Calculated properties

glassy InGaZnO4, O atom (bonded to 1 In, 1 Ga and 1 Zn; 3.96 Å from the defect) at interstitial H (charge +1; as a hydroxyl; nearest metals Zn at 2.3 Å, Zn at 2.6 Å, Zn at 2.6 Å, Zn at 2.7 Å and Ga at 2.8 Å)
functional: HSE06 on r2SCAN geometries
remark: such values missed their lab check; a learned potential made the glass
C_Q (e²qQ/h) of ¹⁷O: 5.01 MHz